How well do first-principles methods describe half-Heusler HfRhSb (F-43m)?

Lattice constant a
- calculated, DFT (r2SCAN): 6.265 Å
- measured: 6.236 Å (MgAgAs type)